Simulation summary

AgBiF4 (P4/mmm) by r2SCAN → ratio of bulk to shear moduli (K/G) 3.07, compressional wave velocity 4.03 km/s, transverse speed of sound 1.92 km/s, Debye velocity 2.16 km/s, Debye characteristic temperature 259 K, theoretical minimum κ_L 0.71 W/(m·K)
MgZr2N (R3m) by r2SCAN → unscreened plasma energy of the conduction electrons 3.65 eV, smallest principal value of unscreened ħω_p 3.07 eV, energy of the lowest plasmon mode 14.19 eV, solar-weighted absorptance of an optically thick sample 48 %, luminous transmittance of a 10 nm thick film 30 %, energy width ΔE of the hyperbolic window 0.00 eV
BiMnO3 (P21/c) by r²SCAN+U shifted to the HSE06 gap → theoretical absorption onset relative to the band gap 0.02 eV, direct absorption edge (α = 10 μm⁻¹) 1.77 eV, linear absorption coefficient (direct transitions, 589 nm) 13 per μm, ideal solar cell efficiency η (thickness L = 0.5 μm, direct absorption) 29.0 %
MnRh4Ga3 (No. 47) by r2SCAN → average volume per atom 14 Å3/atom